{"compound": "MgTeO4", "space_group": "I-4", "method": "AM05", "remark": "doubtful", "hole mass (harmonic mean over directions) [m_e]": 7.629}
{"compound": "Ta4CrRu3N4", "space_group": "I4mm, No. 107", "method": "DFT (r2SCAN)", "formation energy [eV per atom]": -0.70}